Computed values

| Formula | System | Functional | Sb–O(leaving group) Wiberg bond index | Intrinsic atomic orbital (IAO) charge on the Sb center [e] | net atomic charge of the leaving O from IAO population analysis [e] | Sb-F Wiberg bond order (new bond) |
|---|---|---|---|---|---|---|
| second intermediate in the aqueous cleavage of the Sb-O bond of Sb(OH)2-OSb(OH)2 (a cluster model of the native oxide of a III-V compound of Sb) by F⁻ | 3 further explicit waters, etchant at 1 mol/L, associative path; at this point: adduct | ωB97M-V/SMD//B3LYP-D4 | 0.26 | 1.61 | -0.88 | 0.45 |